{"formula": "orthorhombic TaSi", "sg": "Cmcm", "xc": "r2SCAN", "energy of formation [eV/atom]": -0.44}